Calculations on the reaction O-H* + Sn(NMe2)4 → O-Sn(NMe2)3* + HNMe2 (first ligand exchange) on monoclinic HfO2(-111), hydroxylated with 2.3 nm⁻² terminal OH, 2.3 nm⁻² bridging OH and 2.3 nm⁻² H2O (slab model with a 1.31 nm² lateral cell) with r2SCAN+rVV10 (remark: not checked against measurements) yield an adsorption energy before reaction (negative if bound) of -1.40 eV, an energy change on going from the separated reactants to the separated products of -0.24 eV, an energy change from the separated reactants to the separated products, at the energetically preferred site found of -2.02 eV, an energy change from separated reactants to products still adsorbed on the surface of -1.38 eV and a desorption energy of the gas-phase product of 1.14 eV.
With r2SCAN meta-GGA, we obtain for an O atom (bonded to 2 In and 1 Zn; to 3 In and 1 Zn without the defect; 1.45 Å from the defect) at interstitial H (charge +1; as a hydroxyl; nearest metals In at 2.5 Å, Ga at 2.6 Å, Zn at 2.6 Å, In at 2.6 Å and In at 2.7 Å) in amorphous phase of In-Ga-Zn-O with 3:1:1 cation stoichiometry (remark: not checked against measurements; a learned potential made the glass; without the cell's charged background, about 0.2 eV higher per unit of positive charge; with the core hole its sign may differ) a ΔEB(O 1s, initial state) with respect to the pristine-film O average of 0.24 eV and an initial-state O 1s core-level binding energy shift relative to the same atom in the defect-free structure of 0.35 eV.